At the DFT-PBEsol level, ordered Sn0.5Ge0.5N (Ima2, #46) shows a computed smallest direct gap of 1.437 eV.
At the DFT-PBE level, pyrite-type gold diantimonide (remark: doubtful) shows a density of states within about 0.4 eV of the Fermi level of 0.491 states/eV per atom.
At the HSE06@PBE level, ordered HfGe0.5Si0.5O4 (Pmmm, #47) shows a computed smallest direct gap of 3.096 eV.
At the DFT-PBEsol level, ordered Sc0.8In0.2N (Immm, #71) (+1.5% biaxial strain in the (100) plane) shows a volume of 11.7 Å³ per atom.
According to PW91, ordered Hf0.5Zr0.5O2 (P21/c, #14) has a computed smallest direct gap of 3.780 eV.
According to PET-OMat-S (machine-learned potential), ordered Ta0.75Nb0.25Ni2 (P3m1, #156) has a formation energy of -0.22 eV per atom.
At the DFT-r2SCAN level, Ir2Co3 intermetallic (Immm, #71) (-2.25% biaxial strain in the (001) plane) shows a magnetic moment of 1.22 μB per atom.
At the SevenNet-l3i5 (machine-learned potential) level, ordered Mg0.5Zn0.5GeO3 (C2/c, #15) shows a lowest optical phonon at the zone centre (negative if imaginary) of 86.04 cm⁻¹.
According to MACE-MPA-0 (machine-learned potential), the strontium lead titanium oxide SrPbTi2O6 (Imm2, #44) has a volume of 12.7 Å³ per atom.
At the DFT (LDA) level, fcc thallium metal (+1.5% shear strain between [001] and [110]) shows a density of states within about 0.2 eV of the Fermi level of 0.515 states/eV per atom, a mean Fermi velocity of 11.99 10⁵ m/s, an energy relative to the unstrained cell of 0.223 meV/atom and a shear stress of 0.114 GPa.
In experiments on CaSnO3 (perovskite, Pnma) at ambient pressure, the optical gap is 4.44 eV. According to DFT-PBE, calcium tin oxide (R3m, #160) (at 8 GPa) has a computed band gap of 2.39 eV.
At the DFT-PBE level, the tungsten manganese cobalt germanide WMn4Co10Ge5 (R-3m, #166) shows a volume of 12.1 Å³ per atom.